Simulation summary

- bare CoSi2(111), ending in a Si-Co-Si trilayer, Cl atom (bonded to W, and to Si of the surface; one of 2 alike) of intact adsorbed WOCl4, coverage 0.91 per nm²: PBEsol ΔSCF on r2SCAN+rVV10 geometries (remark: its lab check passed, but had no case like this; partly dissociated, with a bond stretched by over 18%; at best metastable, as a reacted form is lower) Cl 2p3/2 BE (vs. EF, one-point calibration to experiment) 198.78 eV
- bare Al(111), Cl atom (bonded to Al of the surface; one of 2 alike) of the adsorbed product of the step SiH2Cl* → SiH2* + Cl* (earlier: SiH2Cl2 dissociates at its bond to Cl), coverage 0.91 per nm²: PBEsol ΔSCF on r2SCAN+rVV10 geometries (remark: its lab check passed, but had no case like this; the product may have lower forms) Cl 2p3/2 BE (vs. EF, one-point calibration to experiment) 198.17 eV
- clean (10-10) surface of wurtzite ZnO, Cl atom (bonded to 2 Zn of the surface) of reacted MoO2Cl2 (split into ClMoO2 (on O and Zn) and Cl (on Zn)), adsorbed at a surface density of 0.75 × 10¹⁴ per cm²: r2SCAN ΔSCF on r2SCAN+rVV10 geometries (remark: its lab check passed, but had no case like this; other products may be lower) Cl 2p3/2 binding energy (referenced to the vacuum level of the adsorbate-free surface, calibrated to one measured line) 203.62 eV
- bare NiAl(110), Cl atom (bonded to Nb, and to Al of the surface; one of 4 alike) of intact adsorbed NbCl5, coverage 1.08 per nm²: PBEsol ΔSCF on r2SCAN+rVV10 geometries (remark: its lab check passed, but had no case like this) Cl 2p3/2 BE (vs. EF, one-point calibration to experiment) 198.62 eV